Simulation summary

Within GGA-PBEsol, palladium-site lithium (site 2 of 3) in intermetallic Y$_{2}$Pd$_{4}$CuGa$_{3}$ (C222, no. 21) (1 in 12) (remark: doubtful: it relaxed to a cell whose proportions differ from the given one's by over 8%) is found to have a density of states within about 0.4 eV of the Fermi level of 0.529 states/eV per atom. Within LDA, iron-site platinum in manganese zinc iron oxide MnZnFe$_{4}$O$_{8}$ (F$\bar{4}$3m, no. 216) (1 in 8) (remark: doubtful: the cells may be in different spin or electronic states, so their differences needn't come from the stated change) is found to have a density of states within about 0.4 eV of the Fermi level of 0.906 states/eV per atom, a spin polarisation near the Fermi level of -39.37 % and a net spin moment of the cell of 24.04 μB. Within r2SCAN+SOC, hafnium-site molybdenum (next to 6 C) in HfZrCN (P3m1, no. 156) (1 in 8) is found to have a density of states within about 0.4 eV of the Fermi level of 0.274 states/eV per atom. intermetallic Mg$_{11}$InY$_{16}$Ga$_{4}$ (I4/mmm, no. 139) was studied in TM, where its density of states within about 0.4 eV of the Fermi level equals 0.841 states/eV per atom. intermetallic La$_{2}$Au$_{3}$ (I4/mmm, no. 139) was studied in GGA-PBEsol, where its density of states within about 0.4 eV of the Fermi level equals 0.629 states/eV per atom. Within r²SCAN, intermetallic Y$_{6}$Ru$_{5}$Ag (Immm, no. 71) is found to have a density of states within about 0.4 eV of the Fermi level of 0.565 states/eV per atom. Within HSE, niobium-site cadmium in D022 niobium trialuminide (11.1% Cd) is found to have a density of states within about 0.4 eV of the Fermi level of 0.158 states/eV per atom. Within r²SCAN, neutral silicon on the carbon site (site 4 of 8) in W$_{3}$Si$_{5}$C$_{8}$ (Cm, no. 8) (32-atom cell) is found to have a density of states within about 0.4 eV of the Fermi level of 0.201 states/eV per atom. Mn substituting for Ti in TiTa2W5 (I4/mmm) (1 in 4) was studied in r²SCAN, where its density of states within about 0.4 eV of the Fermi level equals 0.672 states/eV per atom. Sr$_{2}$NiO$_{3}$Cl (P4/nmm, no. 129) was studied in HISS, where its density of states within about 0.4 eV of the Fermi level equals 0.122 states/eV per atom, its spin polarisation near the Fermi level equals 75.20 % and its largest spin moment on one atom equals 1.125 μB. A neutral Al-on-Ga antisite in GaAl5 (P-3m1) (24-atom cell) was studied in SCAN, where its density of states within about 0.4 eV of the Fermi level equals 0.392 states/eV per atom. A neutral platinum monovacancy (next to 2 Al and 10 Pt) in intermetallic Pt$_{5}$Al (P$\bar{6}$2m, no. 189) (36-atom cell) was studied in GGA-PBEsol, where its density of states within about 0.4 eV of the Fermi level equals 0.938 states/eV per atom. Within r²SCAN, ordered Pt$_{3}$Al$_{0.25}$Ga$_{0.75}$ (P$\bar{4}$2m, no. 111) is found to have a density of states within about 0.4 eV of the Fermi level of 0.503 states/eV per atom and an energy of mixing from Pt3Al and Pt3Ga in the I4/mcm structure of -0.217 meV/atom. A neutral Ca vacancy (next to 3 Au and 4 Pt) in Ca2PtAu (Amm2) (24-atom cell) was studied in HSE, where its density of states within about 0.4 eV of the Fermi level equals 0.289 states/eV per atom. Within GGA-PBEsol, a neutral Ti vacancy (site 2 of 2) in HfTi4C5 (I4/mmm) (50-atom cell) (remark: doubtful: the cell's symmetry or starting geometry may have kept it from a lower structure) is found to have a density of states within about 0.4 eV of the Fermi level of 0.230 states/eV per atom. Within r2SCAN+SOC, TaW2SnS8 (P3m1) is found to have a density of states within about 0.4 eV of the Fermi level of 0.199 states/eV per atom. Within HSE, TiNiAg (I4mm) is found to have a density of states within about 0.4 eV of the Fermi level of 0.286 states/eV per atom. Within BEEF-vdW, a neutral hafnium monovacancy in hafnium iridium germanide HfIrGe (P6$_{3}$mc, no. 186) (36-atom cell) is found to have a density of states within about 0.4 eV of the Fermi level of 0.613 states/eV per atom. In substituting for Zn in Ti2PdZn (F-43m) (1 in 8) was studied in HSE, where its density of states within about 0.4 eV of the Fermi level equals 0.570 states/eV per atom, its spin polarisation near the Fermi level equals 31.29 %, its net spin moment of the cell equals 21.98 μB and its largest spin moment on one atom equals 1.381 μB. Within GGA-PBEsol, intermetallic NbV$_{2}$ (P6$_{3}$/mmc, no. 194) is found to have a density of states within about 0.4 eV of the Fermi level of 1.014 states/eV per atom, a shear modulus (Hill average) of 45.60 GPa, a Young's modulus (Hill average) of 127.1 GPa, an elastic constant C11 of 264.2 GPa, an elastic constant C12 of 168.2 GPa and an elastic constant C13 of 165.5 GPa. C substituting for N (next to 3 Ta and 3 Ti) in Ti2TaW2N5 (P3m1) (1 in 20) was studied in HSE, where its density of states within about 0.4 eV of the Fermi level equals 0.307 states/eV per atom. intermetallic Mn$_{2}$Pd$_{9}$Ag (P4/mmm, no. 123) was studied in BEEF-vdW, where its density of states within about 0.4 eV of the Fermi level equals 0.879 states/eV per atom, its spin polarisation near the Fermi level equals -7.91 % and its largest spin moment on one atom equals 4.001 μB. Within MS0, Ti substituting for Hf (8-fold site) in Hf5Ge3 (P63/mcm) (5% Ti) is found to have a density of states within about 0.4 eV of the Fermi level of 0.479 states/eV per atom. Within AM05, Nb6CuP2 (P-62m) is found to have a density of states within about 0.4 eV of the Fermi level of 0.747 states/eV per atom.